{"formula": "acetic acid adsorbed on bare amorphous HfO2", "case": "coverage 0.84 per nm², reacted: split into C2H3O2 (on Hf) and H (on O), 1 O-H bond opened", "xc": "HSE06-D3//r2SCAN+rVV10", "remark": "not checked against measurements; one small patch, and a learned potential made the glass; other products may be lower", "reactive chemisorption energy, gas-phase reference (negative = exothermic) [eV]": -2.70}
{"formula": "adsorption structure of SnCl4 on unterminated cubic TaN(100), distorted", "case": "coverage 0.65 per nm², reacted: split into SnCl2 (on Ta) and 2 × Cl (on Ta), 2 Sn-Cl bonds opened", "xc": "r2SCAN+rVV10", "remark": "this method missed its lab check; the thin slab distorts; the surface is metastable, as it has a lower form; other products may be lower", "reactive chemisorption energy, gas-phase reference (negative = exothermic) [eV]": -7.15}
{"formula": "SiMe3Cl adsorbed on AlN(0001), with three F for every four top Al atoms", "case": "coverage 1.00 per nm², reacted: split into SiC3H9 (on F) and Cl (on Al), 1 Si-Cl bond opened", "xc": "RPBE-D3//r2SCAN+rVV10", "remark": "not checked against measurements; the slab has an unscreened polarization field; other products may be lower", "reactive chemisorption energy, gas-phase reference (negative = exothermic) [eV]": -1.90}
{"formula": "H2O2 on the fluorinated (111) surface of bixbyite Y2O3 carrying 3.1 bridging F atoms per nm²", "case": "coverage 0.52 per nm², reacted: split into O2H (on Y) and H (on O), 1 O-H bond opened", "xc": "rev-vdW-DF2//r2SCAN+rVV10", "remark": "not checked against measurements; other products may be lower", "reactive chemisorption energy, gas-phase reference (negative = exothermic) [eV]": -2.08}